## Si0.5Ge0.5(100)-2×1 capped with one F per dimer atom, etch step (*Si)GeF3 + *Si-F → *Si + *Si + GeF4(g) (GeF4 leaving, with a neighbour's F; once the site has reacted with 2 F2), 1.22 nm² cell, Ge site starting with 1.70, 1.74 and 1.75 Å bonds to F and one 2.38 Å bond to Si
r²SCAN+rVV10 results
remark: this method missed its lab check on desorption; one random arrangement of the alloy; other bonds change too
reaction energy (to the separated products): 2.63 eV
desorption energy of the gaseous product: 0.54 eV

## Si3H8* dissociation into SiH3SiHSiH3* and H* on the Si-terminated C49-TiSi2(021) surface (a < c < b)
optB88-vdW//rev-vdW-DF2 results
remark: not checked against measurements; an adsorbate has partly split
reaction energy (each species adsorbed separately): -0.84 eV

## reaction Ir(acac)(CO)* → Ir(CO)* + acac* on Al/Ir-terminated IrAl(110), acac: acetylacetonate
optB88-vdW//rev-vdW-DF2 results
remark: this method puts whole depositions too far uphill
reaction energy (each species adsorbed separately): -0.01 eV

## amorphous HfO2 with 6.7×10¹⁴ OH/cm², reaction O-H* + AlMe2(OiPr) → O-AlMe2* + iPrOH (AlMe2(OiPr) = isopropoxodimethylaluminium), cell footprint 1.19 nm²
HSE06-D3(BJ)//r²SCAN+rVV10 results
remark: not checked against measurements; one patch of a glass that a learned potential made
reaction energy (from the separated reactants to the adsorbed products): -2.36 eV
reaction energy (from the separated reactants to the separated products): -1.83 eV
desorption energy of the gaseous product: 0.53 eV

## pristine W(110), reaction Ru(tmm)(CO)3 → C7H5O3Ru* + H* (by C-H scission; Ru(tmm)(CO)3 = tricarbonyl(trimethylenemethane)ruthenium) at a full inhibitor layer of butanal (bound by butanal → C4H7O* + ½ H2; 4.0 per nm²), cell footprint 1.48 nm²
r²SCAN+rVV10 results
remark: not checked against measurements; the inhibitors move aside, over an unknown barrier
reaction energy (from the separated reactants to the adsorbed products): 1.03 eV

## dissociation of adsorbed CH2NH into adsorbed CH2N and an adsorbed H atom on Si-terminated IrSi(011) (axes b < a < c)
RPBE//rev-vdW-DF2 results
remark: not checked against measurements
reaction energy (each species adsorbed separately): 0.27 eV

## the reaction BHCl* → BH* + Cl* on Ir(111)
r²SCAN+rVV10//rev-vdW-DF2 results
remark: not checked against measurements
reaction energy (each species adsorbed separately): -0.75 eV

## pristine Ru(0001), reaction [C4H7O]* + Hf(NMe2)4 → NMe2* + [C4H7O]Hf(NMe2)3* (Hf(NMe2)4 = tetrakis(dimethylamido)hafnium) at a full inhibitor layer of butanal (bound by butanal → C4H7O* + ½ H2; 3.8 per nm²), less one molecule per cell,, cell footprint 1.57 nm²
r²SCAN+rVV10 results
remark: not checked against measurements
reaction energy (from the separated reactants to the adsorbed products): -1.77 eV

## pristine Rh(111) surface, reaction Cu(acac)2 → Cu(acac)* + acac* (dissociative adsorption), cell cross-section 0.99 nm² parallel to the surface
r²SCAN+rVV10 results
remark: not checked against measurements; r2SCAN+rVV10's magnetism here may be an artefact
reaction energy (from the separated reactants to the product): -3.41 eV

## formation of PH* and H* from PH2* on the Mo/N-terminated β-Mo2N(001) slab
optB88-vdW//rev-vdW-DF2 results
remark: not checked against measurements; the program warned about an electronic state
reaction energy (each species adsorbed separately): -1.06 eV

## CH2CHCHC* dissociation to CHCHCHC* + H* on the TiN(100) surface exposing both N and Ti
optB88-vdW//rev-vdW-DF2 results
remark: not checked against measurements
reaction energy (each species adsorbed separately): 0.91 eV

## amorphous SiO2 with 4.1 OH per nm², reaction O-H* + MoCp2H2 → O-MoH(C5H5)2* + H2 (MoCp2H2 = bis(cyclopentadienyl)dihydridomolybdenum) at a full inhibitor layer of (dimethylamino)trimethylsilane (bound by SiMe3(NMe2) + H* → SiC3H9* + C2H7N; 2.8 per nm²), less one molecule per cell,, 1.45 nm² cell
optB88-vdW//r²SCAN+rVV10 results
remark: not checked against measurements; one patch of a glass that a learned potential made; the slab has a lower form
reaction energy (from the separated reactants to the adsorbed products): -0.24 eV
reaction energy (from the separated reactants to the separated products): -0.31 eV

## CH4* → CH3* + H* on Ni(111)
RPBE//rev-vdW-DF2 results
remark: not checked against measurements
reaction energy (each species adsorbed separately): 0.42 eV

## the reaction CH2CHC* → CHCHC* + H* on Sc/Si-terminated ScSi(010) (axes c < a < b)
rev-vdW-DF2 results
remark: not checked against measurements
reaction energy (each species adsorbed separately): -0.19 eV

## surface reaction Al(Me-amd)(C2H5)(ads) → Al(Me-amd)(ads) + C2H5(ads) on CoAl(110) (Al/Co termination), Me-amd: N,N'-dimethylacetamidinate
rev-vdW-DF2 results
remark: this method puts whole depositions too far uphill
reaction energy (each species adsorbed separately): -0.19 eV

## MoCl5* + SiH3* → MoCl4* + SiH3Cl* on tetragonal MoSi2(112) (Si termination)
RPBE//rev-vdW-DF2 results
remark: this method puts whole depositions too far uphill
reaction energy (each species adsorbed separately): 0.51 eV